Simulation summary

| crystal | symmetry | method | remark | result | lab value |
|---|---|---|---|---|---|
| Ni2BeZn | P4/mmm | r²SCAN | - | bulk modulus 183 GPa | - |
| InP/CdS on InP(110) | - | HSE06 + SOC | - | hole barrier from the first layer into the second 0.909 eV; theoretical first layer's gap 1.38 eV; theoretical second layer's gap 2.09 eV | the interface of InP with CdS: valence band offset 0.77 eV (in size, (100) face, crystalline CdS on InP(100), photoemission) |
| Hf6RuSb2 (11-20) surface | P-62m | r²SCAN | - | surface energy 1.64 J/m2 | - |
| a-Al2Mg2O5–GaN interface | - | r²SCAN with hybrid band edges | a learned potential made the glass; this method failed a lab check: barrier for electrons | electron barrier 1.88 eV | - |
| tetragonal NbPd3(001) covered by cementite-type Cr3C(001) | - | r²SCAN+rVV10 | - | work of separation 5.27 J/m²; shortest distance across 2.39 Å; contact potential -0.313 eV | - |
| orthorhombic strontium plumbate | - | r²SCAN | - | shear modulus 57 GPa; Young's modulus 148 GPa | - |
| P-3m1 SnSe2(0001) on R-3 ScCl3(0001) | - | r²SCAN+rVV10 with HSE06 band edges | - | valence offset (film less substrate) 2.66 eV; conduction offset (film less substrate) -1.23 eV | - |
| cubic BAs(111)A covered by face-centered cubic Ac(111), coincidence cell 2 | - | r²SCAN+rVV10 | - | shortest distance across 2.67 Å; interface dipole -1.73 eV | - |
| Pt3Sn(111)/LiYF4(101) | - | r²SCAN+rVV10 | - | spacing 2.22 Å | - |
| monoclinic HfO2(10-1) covered by bct In(001), coincidence cell 4 | - | r²SCAN+rVV10 | - | shortest distance across 2.19 Å; interface dipole 0.349 eV | - |
| PrPt4Ga | P-6m2 | r²SCAN | - | shear modulus 39 GPa; Young's modulus 110 GPa | - |
| bilayer with HfSeS on top of W0.5Mo0.5Te2 | - | HSE06 with r²SCAN's spin-orbit shift | - | theoretical lower sheet's gap 1.29 eV; theoretical upper sheet's gap 1.41 eV | - |
| bilayer with MoS2 on top of WSSe | - | r²SCAN+rVV10 with HSE06 band edges | this method failed a lab check: barrier for holes | hole barrier from the lower sheet into the upper 0.979 eV | - |
| orthorhombic LaRhO3(100)/orthorhombic perovskite NdGaO3(001) heterojunction | - | r²SCAN+rVV10 with HSE06 band edges | 4f levels left out | valence offset (film less substrate) 1.64 eV; conduction offset (film less substrate) -1.88 eV | - |
| monolayer antimonene on Cu(100) | - | r²SCAN+rVV10 with HSE06 band edges | this method failed a lab check: a barrier's change between two contacts, against spectra | electron barrier 0.759 eV; hole barrier 0.710 eV | - |
| R-3c Ga2O3(0001) on C2/m Ga4GeO8(20-1) | - | r²SCAN+rVV10 with HSE06 band edges | - | valence offset (film less substrate) 2.74 eV; conduction offset (film less substrate) 3.13 eV | - |